Q: What does GGA-PBE give for the SnNi2Sc2(1 0 0) surface (P4/mbm) (10.5 Å thin film) (remark: doubtful: it includes the strain energy of another functional's geometry)?
A: The surface formation energy is 1.40 J m⁻².